First-principles data

ordered ZnSe₀.₅Te₀.₅ (P1) was studied in PBE+U (remark: doubtful: it includes the strain energy of another functional's geometry), where its total-energy difference E − E(ordered P3m1) equals -4.408 meV/atom.
Within TPSS, Cr1 N3 Nb1 Ti1 (P3̄m1) (P3̄m1 configuration, 33% heteroatomic pairs) (remark: doubtful: it includes the strain energy of another functional's geometry) is found to have a total-energy difference E − E(ordered P3m1) of -2.088 meV/atom.
ordered InSe₀.₂₅S₀.₇₅ (P3̄m1) (P3̄m1 configuration, 17% heteroatomic pairs) was studied in PBE+D3(BJ), where its total-energy difference E − E(ordered P3m1) equals 0.060 meV/atom.
Al1 In1 N3 Y1 (P3̄m1) (P3̄m1 configuration, 0% heteroatomic pairs) was studied in PBE0 (remark: doubtful: it includes the strain energy of another functional's geometry), where its total-energy difference E − E(ordered P3m1) equals -1.619 meV/atom.
W2SSe3 (P-6m2) (P-6m2 order with 20% unlike pairs) was studied in PET-OMAD-S+D3(BJ) (machine-learned potential), where its total-energy difference E − E(ordered P3m1) equals 0.312 meV/atom.
Within GGA-PBEsol, Cs1 F6 Rb1 Sn1 (P3̄m1) (P3̄m1 configuration, 0% heteroatomic pairs) is found to have a total-energy difference E − E(ordered P3m1) of -2.303 meV/atom.
N2 Nb1 Zr1 (R3̄m) was studied in r²SCAN (remark: doubtful), where its total-energy difference E − E(ordered P3m1) equals -13.18 meV/atom.
ordered WS₁.₅Se₀.₅ (P3̄m1) (P3̄m1 configuration, 20% heteroatomic pairs) was studied in PET-MAD-S 1.6 (machine-learned potential) (remark: doubtful: it includes the strain energy of another functional's geometry), where its total-energy difference E − E(ordered P3m1) equals -0.678 meV/atom.
Within rev-vdW-DF2, ordered InSe₀.₇₅S₀.₂₅ (P3̄m1) (P3̄m1 configuration, 0% heteroatomic pairs) is found to have a total-energy difference E − E(ordered P3m1) of -0.307 meV/atom.
NaAgCl2 (R-3m) was studied in rSCAN (remark: doubtful: it includes the strain energy of another functional's geometry), where its total-energy difference E − E(ordered P3m1) equals 2.736 meV/atom.
ordered ZrS₀.₅Se₁.₅ (P3̄m1) (P3̄m1 configuration, 25% heteroatomic pairs) was studied in HSE (remark: doubtful: it includes the strain energy of another functional's geometry), where its total-energy difference E − E(ordered P3m1) equals 0.029 meV/atom.
Within LDA, Sn3S2Se4 (P-3m1) (P-3m1 order with 33% unlike pairs) (remark: doubtful: it includes the strain energy of another functional's geometry) is found to have a total-energy difference E − E(ordered P3m1) of 0.376 meV/atom.
Within r2SCAN+D3(BJ)-ATM, Mo2SSe3 (P-3m1) (P-3m1 order with 20% unlike pairs) is found to have a total-energy difference E − E(ordered P3m1) of 0.910 meV/atom.
Within GFN1-xTB (tight binding), ordered Ga₀.₅In₀.₅N (Pmn2₁) (Pm configuration, 50% heteroatomic pairs) is found to have a total-energy difference E − E(ordered P3m1) of -13.52 meV/atom.
C2 Ta3 W1 (P3̄m1) (P3̄m1 configuration, 25% heteroatomic pairs) was studied in GGA-PBE (remark: doubtful: it includes the strain energy of another functional's geometry), where its total-energy difference E − E(ordered P3m1) equals -0.162 meV/atom.
Within WC, C3 Nb1 Ta1 V1 (P3̄m1) (P3̄m1 configuration, 33% heteroatomic pairs) (remark: doubtful: it includes the strain energy of another functional's geometry) is found to have a total-energy difference E − E(ordered P3m1) of -0.916 meV/atom.